{"compound": "BeP2", "space_group": "P21/c", "system": "(001) surface, 6.9 Å film", "method": "PBEsol+D3(BJ)", "CBM depth below vacuum [eV]": 3.90}
{"compound": "AsSe₂", "space_group": "#12", "system": "two-dimensional crystal, 1 ML", "method": "HSE12s", "CBM depth below vacuum [eV]": 3.99}
{"compound": "BaV₂F₁₂", "space_group": "#1", "system": "two-dimensional crystal, layer count 2", "method": "r2SCAN+rVV10", "CBM depth below vacuum [eV]": 6.90}
{"compound": "CsTlCu2Cl4", "space_group": "I222", "system": "(010) surface, 4.0 Å film", "method": "HSE", "CBM depth below vacuum [eV]": 2.02}
{"compound": "paratellurite (tellurium(IV) oxide)", "system": "(100) surface, 9.7 Å slab", "method": "DFT-LDA", "CBM depth below vacuum [eV]": 3.13}
{"compound": "(001) Na₄SnSe₄ surface", "space_group": "#114", "system": "7.3 Å slab", "method": "r²SCAN", "CBM depth below vacuum [eV]": 3.75}
{"compound": "Mg3BN3", "space_group": "P4/mmm", "system": "(110) surface, 6.5 Å film", "method": "HSE", "CBM depth below vacuum [eV]": 2.78}
{"compound": "(110) ordered HgS₀.₅Se₀.₅ surface", "space_group": "#122", "system": "8.5 Å slab", "method": "PBEsol+D3(BJ)", "CBM depth below vacuum [eV]": 4.79}
{"compound": "(112̄0) lithium azide surface", "space_group": "#166", "system": "9.7 Å slab", "method": "WC", "CBM depth below vacuum [eV]": 2.51}
{"compound": "ordered BiSbS₁.₅Te₁.₅", "system": "two-dimensional crystal", "method": "HISS", "CBM depth below vacuum [eV]": 4.58}
{"compound": "Na6OTe2", "space_group": "P-3m1", "system": "(10-10) surface, 17.6 Å film", "method": "HSE", "CBM depth below vacuum [eV]": 2.93}
{"compound": "(112̄0) RbGeSbBr₆ surface", "space_group": "#149", "system": "10.8 Å slab", "method": "HLE16", "CBM depth below vacuum [eV]": 5.33}